We ran r2SCAN on an H atom (neighbours In at 1.76 Å (which has 3 O), In at 1.99 Å (5 O); nearest O at 2.53 and 2.69 Å) at an O vacancy holding one H (charge +1; as H on metal; the missing O was bonded to 3 In and 1 Ga; nearest metals In at 2.5 Å, In at 2.5 Å, In at 2.7 Å, Ga at 2.7 Å and In at 3.0 Å) in amorphous In-Ga oxide (In:Ga = 1:1) (remark: such values missed their lab check, which had only other elements; a learned potential made the glass; includes a lasting rearrangement of the glass) and found that its quadrupole coupling C_Q of ²H is 0.064 MHz and its field-gradient asymmetry η is 0.32.
When CH3CH2I adsorbed on Mo(110) precovered with 1.7 C6H6 per nm² (1.75 nm² cell) is calculated with r2SCAN+rVV10//rev-vdW-DF2 (remark: the same calculation in rev-vdW-DF2 missed its lab check on clean surfaces; the clean surface's cell may differ in width), the change in adsorption energy from the clean surface (positive if weaker) is 0.14 eV.
We ran optB86b-vdW on a MgCl2 layer stacked antiparallel on HfS2 in the AbC CbA configuration (site order bottom to top, uppercase = anion, coherently strained layers) (remark: not checked against measurements) and found that its energy relative to AbC AcB stacking is 56.79 meV per unit cell, its interlayer spacing between the facing atomic planes is 3.584 Å and its electrostatic potential step (vacuum above minus below) is 102.6 mV.
When the band of the O-H stretch of hydrogen-bonded OH bonded to Si (2 modes per cell) at the reacting site before the step Hf-O-H* + GaMe3 → Hf-O-GaMe2* + CH4 (earlier: HfCl4 binds at O-H and loses Cl as HCl, then H2O replaces the grafted group's Cl with OH, releasing HCl (three times)) on α-cristobalite SiO2(101) with 4.9 single silanols per nm² (1.6 nm² cell) is calculated with rev-vdW-DF2 (remark: such values missed their lab check in r2SCAN+rVV10), the harmonic wavenumber (intensity-weighted mean) is 3206 cm-1.
We ran r2SCAN+rVV10 on the band of the wag of NH2 bonded to Al (mixed with the rock of NH2 bonded to Al; the 2nd highest in wavenumber of 4 such; 2 modes per cell) on AlN(0001) with NH3 on one quarter of the topmost Al atoms and NH2 on all the others (lateral cell size 1.0 nm²) (remark: the slab has an unscreened polarization field) and found that its share of the named motion in the band is 49 %.
When an O atom (bonded to 2 In and 2 Zn; 3.25 Å from the defect) at interstitial H (charge -1; as H on metal; nearest metals Zn at 1.6 Å, Zn at 1.7 Å, In at 3.0 Å, Zn at 3.0 Å and In at 3.1 Å) in amorphous In-Zn oxide (In:Zn = 1:3) is calculated with HSE06 on r2SCAN geometries (remark: such values missed their lab check; a learned potential made the glass; the structure isn't a minimum in HSE06; usually not the lowest form at this charge), the quadrupole coupling C_Q of ¹⁷O is 4.13 MHz.
We ran DD-PBE0 on HSE06 geometries on the Al_Ga-Be_Ga complex in β-Ga2O3 (charge 0, spin 1/2, on the Ga site with 4 O at a mean 1.84 Å and the Ga site with 6 O at a mean 2.00 Å, about C1 symmetry, nucleus: Ga with 6 O at 1.94 to 2.09 Å, 4.2 Å from the atom with the most spin) and found that its quadrupole coupling eQVzz/h of ⁶⁹Ga is 9.62 MHz and its net spin on the atom (in its Voronoi cell) is 0.000 electrons.
We ran PBEsol on rescaled r2SCAN geometries on a free-standing 0.44 nm diameter [10-10] nanowire of Pd2Al3 (P-3m1) (wire stoichiometry Al4Pd3, 7 atoms in the 1D unit cell) (remark: this method missed its lab check on elements' work functions; partly reconstructed from the ideal cut; run without spin, though it may be magnetic) and found that its work function is 3.82 eV.
When a Si dangling bond (backed by three Si) with added S near the interface of SiO2 on Si0.75Ge0.25(001) strained to Si (0.8 angstroms inside the Si0.75Ge0.25 from interface 2) is calculated with TASK (remark: one site in one model; one charge is only metastable; a lower structure may be missing; the passivant also bonds to other atoms; the defect moves or rebonds away from this site; a nearby site is lower; its depth differs with its charge; the same calculation in HSE06 missed its lab check), the transition level above valence band of Si0.75Ge0.25 (0/-1) is 1.10 eV.
When the reaction Hf(NH3)Cp2Cl2* → Hf(HCl)(NH2)Cp2Cl* on Hf/N-terminated HfN(100) is calculated with r2SCAN+rVV10//rev-vdW-DF2 (remark: this method puts whole depositions too far uphill; an adsorbate's ring lies on the surface, and has nearly left its metal), the reaction energy (each species adsorbed separately) is -0.28 eV.
We ran PBEsol on HSE06 geometries on the Al_Hf-Si_Hf complex in m-HfO2 (charge 0, spin 1/2, about C1 symmetry, nucleus: Hf with 7 O at 2.02 to 2.29 Å, 2.15 Å from the atom with the most spin) (remark: a lower, rearranged state exists; the isotropic part lacks core polarization) and found that its isotropic ¹⁷⁷Hf hyperfine coupling a is -9.96 MHz and its axial ¹⁷⁷Hf hyperfine coupling b (A∥ = a + 2b) is 1.33 MHz.
We ran PBE0-D3(BJ)//ωB97X-D3(BJ) on the reactant complex of the gas-phase abstraction Ru(C2H5)Cp(CO)2 + F → Ru(CH3CH)Cp(CO)2 + HF (doublet) (remark: not checked against measurements) and found that its enthalpy at 298 K relative to the separated reactants is -155.4 kJ/mol.
We ran r2SCAN+rVV10 on the etch step I(g) → I (on its neighbour Si), with the surface's Si-Si (the named bond) parted, and Si-H formed (the first reaction of I• near the Si-Si dimer bond of (*Si)2(*SiH)SiI) on Si(100)(2×1)-H, one H atop each dimer atom (lateral cell area of 1.18 nm²) (remark: not checked against measurements; the gas has taken charge in one state, which semilocal DFT tends to put too low; without the halogen atom's spin-orbit coupling) and found that its adsorption energy before reaction (negative if bound) is -0.55 eV.
We ran r2SCAN+rVV10//rev-vdW-DF2 on an adlayer of dmap on Al-terminated Ni2Al3(10-11) (1.21 nm² cell, dmap: 1-dimethylamino-2-propoxide) (remark: not checked against measurements; lies above a mixture of thinner and denser layers in rev-vdW-DF2) and found that its mean formation energy per adsorbate (3.3 per nm², against CH4(g), H2O(g), NH3(g) and H2(g)) is 3.18 eV.
When the reaction AlH3(N(CH3)3)* → AlH3* + N(CH3)3* on Ru(0001) precovered with 11.8 F per nm² (simulation cell of 1.02 nm² in the surface plane) is calculated with r2SCAN+rVV10//rev-vdW-DF2 (remark: the same calculation in rev-vdW-DF2 missed its lab check on clean surfaces' barriers; an adsorbed state may be short-lived; it may split as it lands; only an estimate, as no saddle converged), the activation barrier from the adsorbed reactant is 2.96 eV.
When an O atom (bonded to 1 In and 2 Ga at 1.82 to 2.32 Å) in amorphous In-Ga-Zn-O (In:Ga:Zn = 1:2:1) (quenched sample no. 7, free of defects) is calculated with r2SCAN with semicore states (remark: such values missed their lab check; a learned potential made the glass), the quadrupole coupling C_Q of ¹⁷O is 5.77 MHz.
We ran rev-vdW-DF2 on an ordered monolayer of the thiol C7H8S (R-SH → RS* + ½ H2, R = benzyl) on clean Ta(110) (molecules packed at 5.21 per nm², 2 to a cell) (remark: not checked against measurements) and found that its reaction energy per molecule (from the uncoated surface and the gas, negative if favourable) is -2.83 eV, its reaction energy per area (from the uncoated surface and the gas, negative if favourable) is -14.8 eV/nm² and its work function of the uncoated surface is 5.01 eV.
We ran DD-PBE0 on HSE06 geometries on the C_O-Hf_Zr complex in monoclinic ZrO2 (P21/c) (charge +1, spin 1/2, on the O site with 3 Zr at a mean 2.09 Å, about C1 symmetry, nucleus: O with 3 Zr at 2.05 to 2.15 Å, 2.75 Å from the atom with the most spin) (remark: the sign means little, as η is near 1) and found that its quadrupole coupling eQVzz/h of ¹⁷O is 0.49 MHz.
We ran PBE0-D3(BJ)//ωB97X-D3(BJ) on the gas-phase ion-pair formation e⁻ + Y(NH2)(NMe2)2 → Y(NMe2)2⁺ + NH2⁻ + e⁻ (remark: not checked against measurements) and found that its thermochemical threshold energy at 0 K is 8.62 eV.
We ran a mean-field microkinetic model on optB88-vdW//rev-vdW-DF2 (worse than guessing on published processes) on thermal ALD of TiSi2 on Si/Ti-terminated C54-TiSi2(131) (axes a < b < c) from TiCpCl3, then SiH2I2 (doses: 10 Pa for 2 s then 100 Pa for 10 s, with 5 s purges) (remark: this model missed its lab check; the model has no sink for the precursor's carbon, so any that stays limits growth; some by-products' volatility is assumed; saturation is unsure, as dense layers rebuild the surface; no growth of TiSi2, with solid SiC favoured; that may be false, as this functional puts deposition too far uphill) and found that its net Si growth per cycle (100 °C) is 0.00 atoms/nm², its net Ti growth per cycle (100 °C) is 0.00 atoms/nm², its net Si growth per cycle (200 °C) is 0.00 atoms/nm², its net Ti growth per cycle (200 °C) is 0.00 atoms/nm², its net Si growth per cycle (300 °C) is 0.00 atoms/nm² and its net Ti growth per cycle (300 °C) is 0.00 atoms/nm².
When an intermediate of the gas-phase oxidative addition Ru(acac)2(CO) + HI → RuH(acac)2I(CO) (singlet, with both the old and the new bonds; acac: acetylacetonate) is calculated with ωB97X-D3(BJ), the entropy at 298 K and 1 bar relative to the separated reactants is -143.4 J/(mol K) and the total Hirshfeld charge on the first reactant's atoms is 0.02 e.
We ran optB88-vdW//rev-vdW-DF2 on adsorbed layer of Cl atoms on Al-terminated NiAl(100) (simulation cell of 1.0 nm² in the surface plane) (remark: not checked against measurements) and found that its mean formation energy per adsorbate (10.0 per nm², against Cl2(g)) is -2.60 eV and its mean formation energy per adsorbate (12.1 per nm², against Cl2(g)) is -2.21 eV.
We ran ωB97M-V/C-PCM//B3LYP-D4 on the cleavage of the Si–O bond in the cluster model Si(NH2)3–OSiH3 of silicon oxynitride by HF2⁻ and NH4⁺ in water (3 extra explicit H2O, [preassociated etchant] = 1 M, associative mechanism) (remark: this method missed its lab check; the change with temperature is unreliable; probably overstates the barrier, as another protonated group would leave first) and found that its log10 of the Eyring rate per bond in s⁻¹ (80 °C, 1 mol/L of preassociated etchant) is -0.9.
When a single Pt adatom on graphene under 3% of biaxial tension is calculated with transition-state theory on rev-vdW-DF2 with r2SCAN+rVV10's prefactor (remark: the same calculation in r2SCAN+rVV10 missed its lab check on barriers; only a scale, as the barrier is under 3 kT), the rate per path of hopping in the easiest direction (400 °C) is 1.3e+11 s⁻¹.
When solid Gd(C13H32N3Si2)(hmds)2 (C13H32N3Si2 has SMILES CC(C)N=C([N-]C(C)C)N([Si](C)(C)C)[Si](C)(C)C) (molecular crystal, space group P21/c, 4 formula units per primitive cell, hypothetical packing copied from the Ce analogue) is calculated with r2SCAN+rVV10//rev-vdW-DF2 (remark: the same calculation in rev-vdW-DF2 missed its lab check on differences between like compounds), the static sublimation energy (no vibrations) is 161.8 kJ/mol and the sublimation enthalpy at 298 K (estimated as the static energy minus 2RT) is 156.8 kJ/mol.
When the activated complex in the gas-phase protolytic reaction between GeH4 and HBr that yields GeH3Br and H2 (along the singlet reaction coordinate) is calculated with ωB97X-D3(BJ), the magnitude of the imaginary frequency is 915 cm-1, the Ge-H distance (additional bond between the two reactants) is 1.93 Å, the Ge-H Mayer bond order (additional bond between the two reactants) is 0.21 and the total Hirshfeld charge on the first reactant's atoms is 0.31 e.
When V_O near the orthorhombic HfO2(100)/amorphous SiO2 interface (z = 5.7 Å into a-SiO2 (z = 0 at interface 1), bonding neighbors: 2 Si) is calculated with HSE06 (remark: one site in one model; this method missed its lab check), the isotropic Si-29 hyperfine coupling of the atom with the most spin (charge state +1) is -1110.4 MHz.
When an ordered monolayer of the sulfonic acid C8H18O3S (R-SO3H → RSO3* + ½ H2, R = octyl) on bare Ir(111) (5.24 molecules per nm², 1 per cell) is calculated with rev-vdW-DF2 (remark: this kind of calculation missed its lab check; such changes were mostly too negative), the change in work function on coating is -3.57 eV.
When an O atom (bonded to 1 Ga and 3 Zn; 3.44 Å from the defect) at an O vacancy (charge +2; the missing O was bonded to 1 Ga and 2 Zn; nearest metals Zn at 1.8 Å, Ga at 1.9 Å, Zn at 2.2 Å, Ga at 3.1 Å and Zn at 3.4 Å) in amorphous oxide of Ga and Zn in the atomic ratio 1:2 is calculated with LAK on r2SCAN geometries (remark: such values missed their lab check; a learned potential made the glass; includes a lasting rearrangement of the glass), the quadrupole coupling C_Q of ¹⁷O is -2.22 MHz.
We ran r2SCAN on Co on Y's site in cubic Y2O3 (Ia-3) (on the Y site with 6 O neighbours at a mean 2.28 Å, net spin 3 μB at charge -1 and 2 μB at charge -2, in a metastable form at charge -1) (remark: this method missed its lab check) and found that its transition level above valence band (-1/-2) is 3.93 eV and its transition level below conduction band (-1/-2) is 0.74 eV.
We ran rev-vdW-DF2 on an ordered monolayer of the phosphonic acid C6H6F9O3P (R-PO(OH)2 → RPO3H* + H*, R = 1H,1H,2H,2H-perfluorohexyl, H* on a surface anion) on uncoated rutile-phase SnO2(110) (molecules packed at 1.86 per nm², 2 to a cell) (remark: this kind of calculation missed its lab check; sensitive to the slab's thickness; such changes were mostly too negative; protons moved, so the layer isn't quite the equation's product) and found that its change in work function on coating (the step in the vacuum level, with no band bending) is -0.06 eV.
We ran transition-state theory with Eckart tunneling on r2SCAN-D4//ωB97X-D3(BJ) on the gas-phase ligand exchange Rh(CH2CHCH2)3 + GeH4 → RhH(CH2CHCH2)2 + GeH3CH2CHCH2 (remark: not checked against measurements; part of the path wasn't followed, so the barrier may be higher) and found that its log10 of the rate constant in cm³ molecule⁻¹ s⁻¹ (100 °C, high-pressure limit) is -26.0, its log10 of the rate constant in cm³ molecule⁻¹ s⁻¹ (200 °C, high-pressure limit) is -23.5, its log10 of the rate constant in cm³ molecule⁻¹ s⁻¹ (300 °C, high-pressure limit) is -21.8 and its log10 of the rate constant in cm³ molecule⁻¹ s⁻¹ (400 °C, high-pressure limit) is -20.6.